{"compound": "GaN(10-10), with one NH2 on each top Ga and one H on each top N", "system": "etch step *NH + HI(g) → I (held as an anion, near the surface but with no covalent bond to it) + *NH-H (HI splitting its H-I bond), 0.99 nm² cell", "method": "r²SCAN+rVV10", "calculated energy gap Eg of the thin slab with its surface states prior to the reaction [eV]": 2.56}
{"compound": "Cl transfer to the surface (MoO₂Cl₂* → MoO₂Cl* + Cl*) on the Si-terminated Mo₃Si(110) slab with a preadsorbed I layer of 5.9 atoms nm⁻²", "system": "cell cross-section 1.35 nm^2", "method": "rev-vdW-DF2", "remark": "the barrier may be far too high, as the path may not begin at the reactant's lowest pose; the layer rearranges into a higher form than its reference, and a lower one may exist", "stretched Mo-Cl bond length in the TS geometry (bond breaking) [Å]": 3.03, "abs(ν_imag) at the TS, rigid slab [1/cm]": 48, "transition-state net Bader charge of the adsorbate [e]": -2.34, "ΔE_ZPE‡ for the forward reaction [eV]": -0.01}
{"compound": "gaseous SiF3(acac)", "system": "name: (acetylacetonato)trifluorosilane", "method": "binary-encounter-Bethe (BEB) theory on G0W0 levels//ωB97X-D3(BJ)", "remark": "this method missed its lab check", "total electron-impact ionization cross section at the peak [Å²]": 19.9}
{"compound": "WC", "space_group": "P6̄m2, #187", "system": "vacancy-mediated migration of Sn, substitutional on the W site, paired with V_W", "method": "r²SCAN", "remark": "this method missed its lab check", "diffusion activation energy at constant vacancy concentration [eV]": 3.26}
{"compound": "sapphire (Al₂O₃)", "system": "Ca_{Al} defect, charge +1, spin 1, about C1 symmetry, nucleus: O with 4 Al at 1.87 to 2.16 Å and 1 O at 2.14 Å, with the most spin, mean of 2 alike", "method": "DD-PBE0 on HSE06 geometries", "isotropic ¹⁷O hyperfine constant A_iso [MHz]": -32.6, "electron–nuclear dipolar coupling constant T for ¹⁷O (A∥ = A_iso + 2T) [MHz]": -39.7, "nuclear quadrupole coupling constant of ¹⁷O [MHz]": -8.42, "Voronoi spin population of the atom [electrons]": 0.480}
{"compound": "gas-phase formation of RuH₂(O)F₂ and BH₂F from RuH(O)F₃ and BH₃ via ligand exchange", "method": "ωB97X-D3(BJ)", "remark": "a species has a lower, rearranged form", "r(Ru–F) of the reacting bond in the first reactant [Å]": 1.85, "BO_Mayer(Ru–F) of the reacting bond in reactant 1": 0.79, "Ru Hirshfeld charge (first reactant) [e]": 0.88}
{"compound": "glassy In₂O₃", "system": "In atom (bonded to 6 O; 3.22 Å from the defect) at an O vacancy holding two H (charge 0; as two H on metals; the missing O was bonded to 3 In; nearest metals In at 2.2 Å, In at 2.3 Å, In at 2.4 Å, In at 3.2 Å and In at 3.2 Å)", "method": "LAK on r²SCAN geometries", "remark": "such values missed their lab check, which had only other elements; a learned potential made the glass", "¹¹⁵In nuclear quadrupole coupling constant (C_Q) [MHz]": 269}
{"compound": "gas-phase dissociative electron attachment e⁻ + Ni(CO)3(NCMe) → Ni(CO)2(NCMe)⁻ + CO", "system": "NCMe: acetonitrile", "method": "r²SCAN-D4//ωB97X-D3(BJ)", "remark": "not checked against measurements; the double hybrid and the other functionals disagree", "0 K thermochemical threshold energy [eV]": 0.61}
{"compound": "clean nickel (111) surface", "system": "ordered monolayer of the thiol C12H26S (R-SH → RS* + ½ H2, R = dodecyl), surface density 3.85 molecules per nm², 1 in each cell", "method": "optB88-vdW on rev-vdW-DF2 geometries", "remark": "not checked against measurements; uncertain by about 0.2 μB", "m_spin(coated FM slab) − m_spin(uncoated FM slab) [μB per molecule]": -0.4}
{"compound": "Si", "system": "In_{Si}–Au_{Si} center, charge +1, spin 1/2, about Cs symmetry, nucleus: Si with 4 Si at 2.33 to 2.36 Å, 6.19 Å from the atom with the most spin, mean of 2 alike", "method": "DD-PBE0 on HSE06 geometries", "Voronoi spin population of the atom [electrons]": 0.025}
{"compound": "amorphous In-Ga oxide (In:Ga = 2:1)", "system": "In atom (bonded to 6 O at 2.07 to 2.42 Å), defect-free, quenched sample 5", "method": "HSE06 on r²SCAN geometries", "remark": "such values missed their lab check, which had only other elements; a learned potential made the glass", "¹¹⁵In nuclear quadrupole coupling constant (C_Q) [MHz]": 177}
{"compound": "Cu in place of one Ru atom in the top plane of the Ru(10-11) surface", "method": "BEEF-vdW on rescaled rev-vdW-DF2 geometries", "remark": "the same calculation in rev-vdW-DF2 missed its lab check on pure metals", "formation energy of substitutional Cu on the Ru site (referenced to the elemental solids) [eV]": -0.17, "ΔE_seg (this site minus the equivalent site at 4.4 Å depth) [eV]": -1.02}
{"compound": "reactant complex of the gas-phase abstraction Pt(CH3)2(cod) + NH2 → Pt(cyclo[CH2CH2CHCHCH2CHCHCH])(CH3)2 + NH3", "system": "doublet; cod: 1,5-cyclooctadiene", "method": "ωB97M-V//ωB97X-D3(BJ)", "remark": "not checked against measurements", "enthalpy relative to the separated reactants at 298 K [kJ/mol]": -34.0}
{"compound": "Sb on Ti's site in amorphous Ti35Al15N50", "system": "mean over sites", "method": "RPBE on r²SCAN geometries", "remark": "not checked against measurements; a learned potential made the glass; some hops don't start from their lowest state; only 1 site gave a value; sites were chosen for an easy hop of the host's atom", "binding energy to a neighboring Ti vacancy (positive = attractive) [eV]": 0.42, "vacancy-mechanism activation energy referenced to Ti self-diffusion, ΔEm − Eb with Eb positive for attraction [eV]": -0.62}
{"compound": "Pt substituting for Ta in amorphous Ta₅₀C₂₅N₂₅", "system": "arithmetic mean over sites", "method": "r²SCAN", "remark": "not checked against measurements; a learned potential made the glass; some hops end in hardly any well; sites were chosen for an easy hop of the host's atom", "energy barrier for hopping into an adjacent Ta vacancy [eV]": 0.58}
{"compound": "amorphous mixed oxide of indium, gallium and zinc in the atomic proportions 5:1:6", "system": "O atom (neighbours Zn at 1.96 Å (which has 4 O), Zn at 2.02 Å (4 O), Zn at 2.08 Å (3 O), In at 2.26 Å (6 O); 2.35 Å from the defect) at an O vacancy (charge 0; the missing O was bonded to 4 Zn; nearest metals Zn at 1.6 Å, Zn at 1.6 Å, Zn at 1.7 Å, Zn at 2.1 Å and Ga at 3.5 Å), spectrum broadened by 1 eV, photon energies calibrated using the experimental ZnO peak", "method": "r²SCAN with half a core hole", "remark": "not checked against measurements; a learned potential made the glass", "O K-edge XANES peak height (absolute cross section, peak 1 of 2) [Mb]": 1.45, "σ_abs at O K-edge peak 2 of 2 [Mb]": 0.58}
{"compound": "SiH₂I₂ adsorbed on the silicon-terminated (112) face of tetragonal MoSi₂ already covered with 5.6 iodine atoms per square nanometer", "system": "cell cross-section 1.24 nm^2", "method": "rev-vdW-DF2", "remark": "the surface itself rearranges; the search may have missed a lower arrangement of the layer", "q_Bader(ads) [e]": 0.00, "work function change upon adsorption, ΔΦ [eV]": 0.11, "highest-frequency harmonic mode of the adsorbate [1/cm]": 2199}
{"compound": "amorphous In-Ga-Zn oxide (In:Ga:Zn = 3:1:1)", "system": "In atom (bonded to 5 O at 2.08 to 2.23 Å), defect-free, quenched sample 7", "method": "HSE06 on r²SCAN geometries", "remark": "such values missed their lab check, which had only other elements; a learned potential made the glass; the sign means little, as η is near 1", "¹¹⁵In nuclear quadrupole coupling constant (C_Q) [MHz]": 160}
{"compound": "CoCp2 adsorbed on bare Cu2O(111)", "system": "molecularly adsorbed at 0.81 per nm²", "method": "ωB97M-V//r²SCAN+rVV10", "remark": "not checked against measurements; partly dissociated, with a bond stretched by over 18%; a dense layer's value rather than a lone molecule's; the surface is metastable, as it has a lower form", "electronic adsorption energy ΔE_ads, exothermic negative [eV]": -1.69}
{"compound": "unfunctionalized MgO(100)", "system": "ordered monolayer of the alcohol C4H10O (R-OH → RO* + H*, R = butyl, H* on a surface anion)", "method": "optB88-vdW on rev-vdW-DF2 geometries", "remark": "this kind of calculation missed its lab check; at one density or more, protons moved, so the layer isn't quite the equation's product", "most stable coverage by energy per molecule (among 3.25, 3.79 and 4.55) [molecules/nm²]": 3.25}
{"compound": "amorphous In-Ga oxide (In:Ga = 1:1)", "system": "O atom (bonded to 2 In and 1 Ga; to 3 Ga without the defect; 2.49 Å from the defect) at an O vacancy with one H 2.1 Å away (charge -1; as H on metal; the missing O was bonded to 3 Ga; the metals nearest to the vacant site are Ga at 1.7 Å, In at 1.7 Å, Ga at 2.7 Å, Ga at 3.3 Å and Ga at 3.4 Å)", "method": "LAK on r²SCAN geometries", "remark": "such values missed their lab check; a learned potential made the glass; metals trap two of the electrons, and in HSE06 such forms are almost never as stable as charge +1; includes a lasting rearrangement of the glass", "oxygen-17 quadrupolar coupling C_Q [MHz]": -4.04}
{"compound": "4H-SiC", "system": "P_{C}–Mg_{Si} center, 4H polytype, charge +1, spin 1, on the quasi-cubic site of C and the quasi-cubic site of Si, about Cs symmetry, nucleus: Si with 4 C at 1.86 to 1.92 Å, 1.89 Å from the atom with the most spin, mean of 2 alike", "method": "HSE", "Voronoi spin population of the atom [electrons]": 0.012, "integrated s spin density inside the atomic PAW sphere [electrons]": -0.003, "local p-channel spin population (PAW-sphere projection) [electrons]": -0.003, "d contribution to the site's PAW-sphere spin magnetisation [electrons]": 0.011}
{"compound": "GaAl3P4", "space_group": "P-43m", "system": "Ge on Al's site, an ordered alloy", "method": "r²SCAN with HSE06 band edges + a hydrogenic model with r²SCAN's band mass", "remark": "this method missed its lab check", "trap level Et − Ev (+1/0) [eV]": 2.16, "trap depth Ec − Et (+1/0) [eV]": 0.15}
{"compound": "one Fe atom adsorbed on bare NiSi(010) (Pnma, b < a and b < c)", "method": "r²SCAN+rVV10", "remark": "probably depends on the cell's size; functionals disagree on its spin; the thin slab distorts; the surface is metastable, as it has a lower form", "nearest-neighbor Si distance at the lowest-energy site [Å]": 2.31, "vertical adatom height in the most favourable adsorption site, referenced to the clean surface's outermost atom [Å]": 0.55, "Bader charge in the most favourable adsorption site [e]": 0.20, "abs(μ_spin) on the adatom (Hirshfeld, lowest site) [μ_B]": 2.53}
{"compound": "AlAs (F-43m) with Sn on 1.56% of the Al sites (3.4×10²⁰ cm⁻³)", "system": "periodic array of neutral dopants, at the undoped r2SCAN lattice, no spin-orbit coupling", "method": "LAK on r²SCAN geometries", "remark": "not checked against measurements; its carriers are neither clearly free nor bound", "Sn contribution to the conduction band minimum [%]": 3.2, "Ec(minority spin) − Ec(majority spin) [eV]": 0.002}
{"compound": "gaseous SiMe2F(NHSiMe3)", "system": "name: fluorodimethyl(trimethylsilylamino)silane", "method": "G0W0@ωB97X-D3(BJ)//ωB97X-D3(BJ)", "ionization energy of occupied level 13, counted from the highest, degenerate levels grouped [eV]": 14.8, "ionization energy of occupied level 14, counted from the highest, degenerate levels grouped [eV]": 15.1, "ionization energy of occupied level 15, counted from the highest, degenerate levels grouped [eV]": 15.2, "ionization energy of occupied level 16, counted from the highest, degenerate levels grouped [eV]": 15.9, "ionization energy of occupied level 17, counted from the highest, degenerate levels grouped [eV]": 16.6, "ionization energy of occupied level 18, counted from the highest, degenerate levels grouped [eV]": 17.7}
{"compound": "amorphous mixed oxide of indium, gallium and zinc in the atomic proportions 1:1:2", "system": "O atom (bonded to 2 In and 2 Zn; 2.73 Å from the defect) at interstitial H (charge -1; as H on metal; nearest metals Zn at 1.7 Å, Zn at 1.8 Å, Zn at 2.8 Å, Zn at 3.0 Å and In at 3.0 Å)", "method": "LAK on r²SCAN geometries", "remark": "such values missed their lab check; a learned potential made the glass; usually not the lowest form at this charge", "oxygen-17 quadrupolar coupling C_Q [MHz]": -2.26}
{"compound": "a free-standing (101) film of 6 cation layers cut from anatase (I41/amd) TiO2", "system": "2×1 cell, bare, doped with 1 Al for Ti and 1 interstitial H per 39 Å² cell, dopants in the second cation layer", "method": "one-shot HSE06 on r²SCAN+rVV10 orbitals and geometries", "remark": "not checked against measurements; the k-mesh can miss a band edge", "ionisation energy I for the face near the dopant sites [eV]": 8.26, "energy from the valence band maximum to the vacuum level at the far face [eV]": 8.39}
{"compound": "HCOOH* dissociating to HCO* + OH* on Mo(110) carrying 2.3 preadsorbed (EtCp) per square nanometre", "system": "cell cross-section 1.75 nm^2", "method": "optB88-vdW//rev-vdW-DF2", "remark": "the same calculation in rev-vdW-DF2 missed its lab check on clean surfaces' barriers; the clean surface's cell may differ in width", "ETS(covered) − ETS(clean), both relative to the gas phase [eV]": 0.36}
{"compound": "AlN", "system": "Se_{N} defect, spin-polarized, total moment 0 μB at charge state +1 and 1 μB at charge state 0", "method": "HISS", "configuration coordinate displacement ΔQ for the +1/0 transition [amu^½ Å]": 2.02, "max. atomic displacement, +1/0 [Å]": 0.20}
{"compound": "ZnO", "system": "Li_{Zn}–Li_{Zn} center, most stable geometry for each charge state", "method": "HSE", "remark": "not checked against measurements", "lowest principal value of the elastic dipole tensor for q = -1, EF = E_VBM (positive = expansive) [eV]": -3.1, "middle principal elastic dipole moment at charge -1, Fermi level at VBM (sign convention: positive expands the crystal) [eV]": -2.9, "largest elastic dipole eigenvalue at charge -1, Fermi energy at the valence-band maximum (positive if the lattice expands) [eV]": -2.2}
{"compound": "excess Rb atom dissolved in porous OSG (SiCOH) at two methyl groups per three Si", "system": "electron chemical potential at midgap", "method": "r²SCAN+rVV10 on r²SCAN geometries", "remark": "not checked against measurements; the glass is a bond-switching model", "charge state with the lowest formation energy [e]": 1}